Calculated properties

[r²SCAN molecular dynamics] clean Ge(100)-p(2×2) buckled-dimer surface after addition of 12.5 Cl atoms per nm², recoil ejection of Cl from the surface, outermost Cl coordinated to 1 Ge of the surface, kicked straight out along the normal, lateral cell area 1.28 nm², 0 K (remark: not checked against measurements): estimated outward kinetic energy E_k retained by the chlorine atom after ejection by a recoil of 4.793 eV = 0.41 eV, estimated outward kinetic energy E_k retained by the chlorine atom after ejection by a recoil of 5.278 eV = 1.07 eV
[r²SCAN molecular dynamics] initially clean Ru(0001) with 15.9 Cl atoms added per nm², recoil ejection of Cl from the surface, outermost Cl coordinated to 1 Ru of the surface, kicked straight out along the normal, lateral cell area 0.76 nm², 0 K (remark: not checked against measurements): estimated outward kinetic energy E_k retained by the chlorine atom after ejection by a recoil of 3.496 eV = 0.09 eV, estimated outward kinetic energy E_k retained by the chlorine atom after ejection by a recoil of 4.097 eV = 0.87 eV
[r²SCAN molecular dynamics] initially bare cubic TaN(100), then modified (added Cl: 10.4 per nm²), recoil ejection of Cl from the surface, outermost Cl coordinated to 1 Ta of the surface, kicked straight out along the normal, lateral cell area 0.77 nm², 0 K (remark: not checked against measurements; r2SCAN probably overstates the slab's magnetism): estimated outward kinetic energy E_k retained by the chlorine atom after ejection by a recoil of 5.141 eV = 0.05 eV, estimated outward kinetic energy E_k retained by the chlorine atom after ejection by a recoil of 5.424 eV = 0.35 eV, estimated outward kinetic energy E_k retained by the chlorine atom after ejection by a recoil of 6.954 eV = 1.87 eV